We ran scalar-relativistic r2SCAN on a single gas-phase pair of neutral Ne and Co atoms (for the lowest-energy unrestricted determinant found) and found that its net unpaired electron count at an internuclear distance of 0.45 Å is 1, its net unpaired electron count at an internuclear distance of 0.5 Å is 1, its net unpaired electron count at an internuclear distance of 0.6 Å is 1, its net unpaired electron count at an internuclear distance of 0.7 Å is 1, its net unpaired electron count at an internuclear distance of 0.8 Å is 1 and its net unpaired electron count at an internuclear distance of 0.9 Å is 1.
We ran transition-state theory on r2SCAN+rVV10 on MoO2Cl2 adsorbed on a full inhibitor layer of methoxytrimethylsilane (bound by SiMe3(OMe) → SiC4H11O* + ½ H2; 2.6 per nm²), less one molecule per cell, on bare Mo(110) (1.54 nm² cell) (remark: not checked against measurements; with estimated vibrations) and found that its Arrhenius activation energy E_a,des for desorption of the intact molecule, T = 400 °C is 5.41 eV, its log10 of the prefactor of molecular desorption in s⁻¹ at 400 °C is 18.2, its lg(k_des/s⁻¹), molecular desorption, T = 250 °C is -34.0, its lg(k_des/s⁻¹), molecular desorption, T = 400 °C is -22.3 and its lg(k_des/s⁻¹), molecular desorption, T = 550 °C is -15.0.
We ran r2SCAN+rVV10 on an N atom (in a molecule with no bond to the surface; bonded to 2 C and Ta; accepting an H bond from O) of intact adsorbed Ta(NMe2)5 on amorphous SiO₂ surface with OH at an areal density of 4.1 nm⁻² (adsorbed at a surface density of 0.69 × 10¹⁴ per cm²) (remark: one small patch, and a learned potential made the glass; the surface is metastable, as it has a lower form; at best metastable, as a reacted form is lower) and found that its N–C bond length is 1.47 Å, its N–Ta bond length is 2.06 Å, its H-bond distance as acceptor, measured to the H on the donor O is 1.68 Å and its height h above the top non-H atom of the adsorbate-free slab is 1.8 Å.
We ran DFT (PBEsol) on a (111)-oriented SrTiO₃/CaTiO₃ perovskite superlattice (1 and 1 cation planes in turn, stress-free, space group Pmn21, pseudocubic axes a ≤ b ≤ c, single domain at 0 K and fixed strain) (remark: the same calculation in r2SCAN+rVV10 missed its lab check; a very soft mode makes the permittivity uncertain normal to the layers; functionals disagree over twofold along one direction; the cell is polar, so this may be a frozen ferroelectric's response; omits the quantum motion that keeps real SrTiO3 non-polar) and found that its orientationally averaged static dielectric constant is 670, its cross-plane static dielectric constant κ is 610, its static κ along the a axis is 1590, its ε_b(0) is 212 and its total (ionic + electronic) dielectric constant in the c direction is 212.
We ran ωB97M-V//ωB97X-D3(BJ) on gaseous Ir(Me-amd) (name: (N,N'-dimethylacetamidinato)iridium) and found that its Ir 5d contribution to the orbital occupied by the extra electron in the rearranged anion is 77 %, its N 2p contribution to the orbital occupied by the extra electron in the rearranged anion is 17 % and its square root of the mean-square radius of the rearranged anion's excess-electron orbital is 1.6 Å.
We ran RPBE//rev-vdW-DF2 on an adlayer of NH2 on Ir(211) (1.09 nm² cell) (remark: at best metastable in rev-vdW-DF2; lies above a mixture of thinner and denser layers in rev-vdW-DF2) and found that its average formation energy per adsorbate at a coverage of 16.4 nm⁻², relative to gas-phase NH₃ and H₂ is 1.07 eV.
When gaseous InMe2(NC4H8) (name: dimethyl(pyrrolidino)indium) is calculated with ωB97M-V//ωB97X-D3(BJ), the In 5p character of the added electron's orbital in the geometry-optimised anion is 45 %, the In 5s character of the added electron's orbital in the geometry-optimised anion is 20 %, the C 2p character of the added electron's orbital in the geometry-optimised anion is 9 %, the N 2p character of the added electron's orbital in the geometry-optimised anion is 7 %, the H 1s character of the added electron's orbital in the geometry-optimised anion is 6 % and the excess-electron MO fraction outside the free atoms' occupied AO shells (optimized anion) is 10 %.
We ran r2SCAN ΔSCF on r2SCAN+rVV10 geometries on a Cl atom (in ClSi; bonded to Si) of reacted SiCl2 (split into ClSi (on Ni and Si) and Cl (on Si)) on clean NiSi(010) (Pnma setting, b the shortest axis) (adsorbed at a surface density of 0.89 × 10¹⁴ per cm²) (remark: not checked against measurements; the thin slab distorts; the surface is metastable, as it has a lower form; other products may be lower) and found that its BE(Cl 2p3/2) + Φ(adsorbate-free surface) − BE(Cl 2p3/2, Cl bonded to Si in SiCl₂ gas) is -2.89 eV, its initial-state component of the Cl 2p3/2 binding energy shift with respect to Cl bound to Si in gaseous SiCl₂, vacuum-referenced by adding the adsorbate-free surface's work function is -0.54 eV and its final-state relaxation contribution to the Cl 2p3/2 chemical shift from chlorine bonded to silicon in the free SiCl₂ molecule, vacuum-referenced by adding the adsorbate-free surface's work function is -2.35 eV.